First-principles data

KInCl₄ (potassium indium chloride) (#88); r2SCAN meta-GGA; static dielectric constant: 6.6
cubic zinc telluride, -0.8% axial strain in the [111] direction; DFT (PBEsol) (remark: doubtful); static dielectric constant: 11.4; vs experimental value: unstrained ZnTe (zincblende, F-43m): static permittivity 10.4